Simulation summary

CaAs2I8 (P-1) by r2SCAN+rVV10 => V$_{zz}$(Ca) 1.37 ×10²¹ V/m², electric field gradient asymmetry η at the calcium nucleus 0.76, magnitude of C$_Q$(Ca) 1.35 MHz, maximum calcium nuclear quadrupole resonance (NQR) frequency 0.273 MHz, V$_{zz}$(As) -9.34 ×10²¹ V/m², electric field gradient asymmetry η at the arsenic nucleus 0.76
Ba$_2$Cu(AsO$_4$)$_2$ (C2/m, #12) by r2SCAN => hole band mass in a direction inclined at 3° to [100] 9.5 mₑ, m$_h$* (∥ b) 20 mₑ, hole effective mass m$_h$* at 3° from the (001) normal 41 mₑ
FrBrCl$_3$ (P1, #1) by r2SCAN + SOC => spin splitting of the valence band 7 meV, valence-band linear Rashba/Dresselhaus spin-splitting coefficient 0.07 eV Å, conduction-band spin splitting Δ$_c$ 19 meV
Ti4MoAu3 (P4/mmm) by r2SCAN => mean interband ε″ (800–2500 nm) 35
LaGaAl$_3$ (I4mm, #107) by r2SCAN => V$_{zz}$(La) 4.24 ×10²¹ V/m², electric field gradient asymmetry η at the lanthanum nucleus 0.00, magnitude of C$_Q$(La) 21.1 MHz, maximum lanthanum nuclear quadrupole resonance (NQR) frequency 4.52 MHz, V$_{zz}$(Ga) 1.41 ×10²¹ V/m², electric field gradient asymmetry η at the gallium nucleus 0.00
Ga2TeSe2 (Cc) by r2SCAN+rVV10 shifted to the HSE06 gap => theoretical excess of the optical onset over the energy gap 0.13 eV, optical absorption edge at 10 μm⁻¹ (direct transitions only) 2.79 eV, α$_{dir}$(589 nm) 1.6 per μm, η$_{max}$ of an ideal 0.5 μm thick solar cell (direct transitions only) 20.8 %
C$_{17}$H$_{21}$N (P$\bar{1}$, #2) by r2SCAN+rVV10 => average C Bader charge 0.05 e, average H Bader charge 0.01 e, average N Bader charge -1.07 e
Pa$_2$S$_3$ (Pnma, #62) by r2SCAN => maximum integrated spin magnetization within an atomic sphere 0.96 Bohr magnetons, energy of the lowest competing magnetic order relative to the lowest altermagnetic order -7.2 meV per magnetic atom